ScGaNb2O8 (C222) by DFT-PBEsol -> volume per atom 12.7 Å3/atom
Mn₂Co₃Pt (Cmmm, #65) by SevenNet-0 (machine-learned potential) -> E_f -0.01 eV atom⁻¹
ordered CrZr₀.₅Ti₀.₅N₂ (Pmm2, #25) by DFT-PBEsol -> a 3.049 Å, b-axis lattice constant 4.272 Å, lattice constant c 5.870 Å, D_calc 6.495 g/cm^3, mean nearest-neighbor separation 2.067 Å, shortest N–neighbor distance in the first coordination shell 2.027 Å
1T-palladium ditelluride, shear strain of +3.38% between the [11̄00] and [0001] directions by optB88-vdW -> density of electronic states g(E) within roughly 0.2 eV on either side of the Fermi level 0.526 states/eV per atom, energy relative to the unstrained structure -0.001 meV per atom, shear component of the stress tensor 0.370 GPa
rock-salt TiN (Fm-3m), -3% biaxial strain in the (001) plane by PET-MAD-S 1.6 (machine-learned potential) -> energy relative to the unstrained structure 36.41 meV per atom, half-trace of the in-plane stress tensor (compression negative) -21.89 GPa
Pb2CoZnO4 (P4/mmm) by MACE-MPA-0 (machine-learned potential) -> volume per atom 16.3 Å3/atom
europium digermanide (EuGe₂) (P6/mmm, #191), (0001) in-plane biaxial strain of +3% by DFT-PBEsol -> net magnetic moment μ 2.29 μB per atom
Ti₂Nb₃Mo₃ (Pmm2, #25), (010) in-plane biaxial strain of +2.4% by PET-MAD-S 1.6 (machine-learned potential) -> energy relative to the unstrained structure 9.636 meV per atom, half-trace of the in-plane stress tensor (compression negative) 3.777 GPa
CoNiSb₆ (C2/m, #12), (001) in-plane biaxial strain of -2% by DFT-PBE -> a 12.70 Å, b-axis lattice constant 8.995 Å, lattice constant c 9.159 Å, D_calc 7.467 g/cm^3, mean nearest-neighbor separation 2.526 Å, shortest Sb–neighbor distance in the first coordination shell 2.511 Å
GeSiC2 (P3m1) by DFT (r2SCAN) -> volume per atom 11.6 Å3/atom
Nb₃TaCN₃ (Pmm2, #25) by PET-OMat-S (machine-learned potential) -> volume per atom 11.1 Å3/atom
8H-silicon carbide, uniaxially strained by +1.5% along [112̄0], zero transverse strain by DFT (r2SCAN) -> calculated minimum direct energy gap 3.256 eV; vs experiment: unstrained SiC (3C, F-43m): smallest direct gap 6.0 eV (298 K)